Calculated properties

Q: What does LAK + Landauer transport give for C segregated to the Σ11 (113)[1-10] symmetric tilt GB in face-centred cubic Ir (interstitial impurity, 1.17 impurity atoms per nm²) (remark: the same calculation in r2SCAN missed its lab check on pure metals' clean boundaries; may not be converged)?
A: The solute-induced increase in specific grain boundary resistance is 0.020 fΩ m², the AR is 0.320 fΩ m², the average electron reflection coefficient is 39.1 % and the Landauer conductance per unit cross-sectional area is 1.220 ×10¹⁵ S/m².

Task: estimate the r2SCAN+rVV10 result for polar orthorhombic (Pca21) HfO2 with Gd on 12.5% of the cation sites and compensating vacancies on 3.12% of the O sites ((111) film at -2% biaxial strain, one quasi-random Hf28Gd4O62 cell).
Answer: ECN of Gd 6.9, mean interatomic distance from Gd to its bonded neighbors 2.309 Å, ECN of Hf 6.6, mean interatomic distance from Hf to its bonded neighbors 2.116 Å, ECN of O 3.4 and mean interatomic distance from O to its bonded neighbors 2.130 Å

Q: What does ωB97M-V//ωB97X-D3(BJ) give for the gas-phase dissociation (SiMeCl2)2⁺ → CH3SiCl2SiCl2CH2⁺ (rearranged) + H (parent molecule: 1,1,2,2-tetrachloro-1,2-dimethyldisilane) (remark: not checked against measurements)?
A: The energy change on dissociation at 0 K is 0.91 eV.

Task: estimate the ωB97M-V//r2SCAN+rVV10 result for bis(ethylcyclopentadienyl)ruthenium adsorbed on a full inhibitor layer of trimethoxy(propyl)silane (bound by Si(nPr)(OMe)3 + H* → SiC5H13O2* + CH4O; 2.5 per nm²), less one molecule per cell, on amorphous HfO2 with 6.7 OH per nm² (1.19 nm² cell) (remark: not checked against measurements; one patch of a glass that a learned potential made).
Answer: molecular E_ads, negative for exothermic adsorption -1.15 eV